First-principles data

## a-In-Zn-O (cation ratio In:Zn = 1:5), Zn atom (bonded to 4 O; 2.28 Å from the defect) at interstitial H (charge -1; as H on metal; nearest metals Zn at 1.7 Å, Zn at 1.9 Å, Zn at 2.3 Å, Zn at 2.6 Å and Zn at 3.1 Å)
DFT-r2SCAN results
remark: such values missed their lab check; a learned potential made the glass; usually not the lowest form at this charge
zinc-67 quadrupolar coupling C_Q: 12.3 MHz
quadrupolar asymmetry parameter η<sub>Q</sub>: 0.30

## amorphous InGaZnO4 of low density (5.24 g/cm³), Zn atom (bonded to 4 O at 1.96 to 2.00 Å), defect-free, quenched sample 2
r2SCAN with semicore states results
remark: such values missed their lab check; a learned potential made the glass
zinc-67 quadrupolar coupling C_Q: 27.1 MHz

## non-crystalline In–Ga–Zn oxide with [In]:[Ga]:[Zn] = 5:1:6, Zn atom (neighbours O at 1.93, 1.94 and 2.05 Å; H at 1.66 Å; nearest metal Zn at 2.92 Å; 1.66 Å from the defect) at interstitial H (charge -1; as H on metal; nearest metals Zn at 1.7 Å, In at 2.0 Å, In at 2.6 Å, Zn at 3.0 Å and Ga at 3.1 Å)
DFT-r2SCAN results
remark: such values missed their lab check; a learned potential made the glass; usually not the lowest form at this charge
zinc-67 quadrupolar coupling C_Q: 9.2 MHz
quadrupolar asymmetry parameter η<sub>Q</sub>: 0.53

## amorphous Ga-Zn oxide (Ga:Zn = 1:1), Zn atom (bonded to 4 O at 1.92 to 2.25 Å), defect-free, quenched sample 2
DFT-r2SCAN results
remark: such values missed their lab check; a learned potential made the glass
zinc-67 quadrupolar coupling C_Q: 29.7 MHz
quadrupolar asymmetry parameter η<sub>Q</sub>: 0.44